First-principles data

crystal; space group; system; method; remark; result
intermetallic TaCrGa; C2/m; Fe replacing Cr (Fe_Cr), 1 out of 12; DFT-r2SCAN; doubtful; "N(E) within ~0.4 eV of E_F 0.686 states/eV per atom; degree of spin polarisation around E_F 1.18 %; net μ_spin per cell 4.416 Bohr magnetons; maximum local spin moment 2.429 Bohr magnetons"
Ga5Al2N5As2; Cm; -; DFT-r2SCAN; -; N(E) within ~0.4 eV of E_F 0.046 states/eV per atom
PdNi2Sn4; R-3m; -; DFT-r2SCAN; -; N(E) within ~0.4 eV of E_F 0.349 states/eV per atom
Sn3Ge2SiC2; Pm; -; DFT-PBEsol; -; N(E) within ~0.4 eV of E_F 0.269 states/eV per atom
BaAg2; Cmmm; In substituting for Ag, 1 in 16; HSE12; -; N(E) within ~0.4 eV of E_F 0.410 states/eV per atom
barium iridium oxide (Ba₂IrO₆); Fm3̄m; -; DFT-PBEsol; -; N(E) within ~0.4 eV of E_F 0.572 states/eV per atom
intermetallic Au₃Zn; R3̄m; Pt replacing Au (Pt_Au) (next to 9 Au and 3 Zn), doped with 16.7% platinum; TM; -; N(E) within ~0.4 eV of E_F 0.333 states/eV per atom
Ti₂PtSiGe; Pmc2₁; -; DFT-PBEsol; -; "N(E) within ~0.4 eV of E_F 0.643 states/eV per atom; shear modulus (VRH average) 92.61 GPa; Young's modulus (Voigt–Reuss–Hill average) 235.5 GPa; maximum zone-centre vibrational frequency of the computational cell 422.9 1/cm; alloy formation enthalpy from the P4/mbm parent compounds Ti₂PtSi₂ and Ti₂PtGe₂ -0.331 meV/atom; Hill-averaged Poisson ratio 0.272"